First-principles data

Crystal & Symmetry & System & Theory & Remark & Result \\
\hline
Mo & Im-3m & under a constant hydrostatic tension of 2 GPa, in tension along [100], other stresses relaxed, stress and strain counted from the hydrostatic state & RPBE & - & true tensile stress (at 1% tensile strain) 3.51 GPa; true tensile stress (at 2.5% tensile strain) 8.44 GPa; true tensile stress (at 5% tensile strain) 15.6 GPa; true tensile stress (at 7.5% tensile strain) 21.2 GPa; true tensile stress (at 10% tensile strain) 25.2 GPa; true tensile stress (at 11.2% tensile strain) 26.3 GPa \\
In-doped zinc-blende AlN (8.33% of cations replaced) & - & stress-free, one quasi-random Al44In4N48 cell & r2SCAN & not checked against measurements & energy relative to the wurtzite phase 50.2 meV per formula unit \\
reactant complex of the gas-phase protolysis CuCl + HN(CH3)2 → Cu(N(CH3)2) + HCl & - & singlet & ωB97X-D3(BJ) & - & entropy at 298 K and 1 bar relative to the separated reactants -148.0 J/(mol K); total Hirshfeld charge on the first reactant's atoms -0.24 e \\
aqueous Si-O bond rupture in the Si(OSiH$_3$)$_2$(NH$_2$)-OSiH$_3$ cluster model of Si oxynitride with HF and H$_3$O⁺ as co-reactants & - & 3 further explicit waters, etchant at 1 mol/L, its parts already together, associative path & r2SCAN-D4/SMD//B3LYP-D4 & this method missed its lab check & Gibbs energy of the reactant complex relative to the separated reactants (25 °C) -5.8 kJ/mol; Gibbs energy of the first transition state relative to the separated reactants (Si-F forms and 2 H transfers, 25 °C) 3.6 kJ/mol; Gibbs energy of the first intermediate relative to the separated reactants (adduct, 25 °C) -40.8 kJ/mol; Gibbs energy of the second transition state relative to the separated reactants (Si-O forms, 25 °C) 0.3 kJ/mol; Gibbs energy of the second intermediate relative to the separated reactants (adduct, 25 °C) -13.8 kJ/mol; Gibbs energy of the third intermediate relative to the separated reactants (adduct, 25 °C) -18.4 kJ/mol \\
zinc-blende Ge$_{0.5}$Si$_{0.5}$ & - & Ga$_{\mathrm{Ge}}$, ordered model, charge -1, no free-carrier scattering & PBEsol (partly with r2SCAN force constants) + T-matrix and Boltzmann transport & the same calculation in r2SCAN missed its lab check on dopants that give free carriers; the real, disordered material conducts heat much less well & lattice thermal conductivity at 300 K (1e17 defects/cm³) 109 W/(m K); lattice thermal conductivity at 300 K (1e18 defects/cm³) 109 W/(m K); lattice thermal conductivity at 300 K (1e19 defects/cm³) 108 W/(m K); lattice thermal conductivity at 300 K (1e20 defects/cm³) 98.9 W/(m K); lattice thermal conductivity at 300 K (1e21 defects/cm³) 67.0 W/(m K) \\
amorphous HfO2 with 6.7 OH per nm² & - & O atom (in C5HF6O2; bonded to C, and to Hf of the surface) of reacted hexafluoroacetylacetone (enol) (split into C5HF6O2 (on Hf) and H (on O)), coverage 0.84 per nm² & HSE06 ΔSCF on r2SCAN+rVV10 geometries & not checked against measurements; one small patch, and a learned potential made the glass; other products may be lower & core-level O 1s binding-energy shift (relative to O bonded to C in gaseous Hhfac) -2.56 eV \\
gaseous NH2Cl⁻ & - & doublet, in loosely held pieces, anion of: chloroamine & ωB97X-D3(BJ) & - & shortest N-H distance 1.028 Å; N-Cl distance 3.333 Å \\
atomic O adsorbed on Rh(111) precovered with 9.9 CO per nm² & - & 1.01 nm² cell & r2SCAN+rVV10//rev-vdW-DF2 & the same calculation in rev-vdW-DF2 missed its lab check on clean surfaces; the slab's lower magnetic state isn't used & formation energy (against H2O(g) and H2(g)) 0.72 eV; change in adsorption energy from the clean surface (positive if weaker) 0.56 eV \\